Simulation summary

YCo2B2 (space group I4/mmm), (116) surface, no spin; r²SCAN; workfunction 3.68 eV
Zr3PtC (130) surface (space group Cmcm, #63); r2SCAN+rVV10; workfunction 3.88 eV
Sc2S (10-17) surface (space group R-3m, #166); r2SCAN+rVV10; workfunction 3.22 eV
CeCuGe2 (001) surface (space group Cmcm, #63); r²SCAN; workfunction 3.82 eV
Nb3Be3Ga2 (space group Cmcm), (131) surface; r²SCAN; workfunction 4.53 eV
Cu6ZnAl3 (010) surface (space group P21/m, #11); r²SCAN; workfunction 4.77 eV
Ta5Au (151) surface (space group Cmmm, #65); r²SCAN; workfunction 4.33 eV
Al (311) surface (space group Fm-3m, #225); r²SCAN; workfunction 4.26 eV [observed: Al (Fm-3m): work function = 4.2 eV (average value)]
antiperovskite La3AlN (210) surface (space group Pm-3m, #221); r2SCAN+rVV10; workfunction 2.72 eV
LaSc4Au5 (110) surface (space group P4/mmm, #123); r2SCAN+rVV10; workfunction 3.50 eV
Pt2Ge3 (space group Pnma), (310) surface; r²SCAN; workfunction 4.73 eV
LaPt2Si2 (103) surface (space group P4/nmm, #129); r²SCAN; workfunction 3.90 eV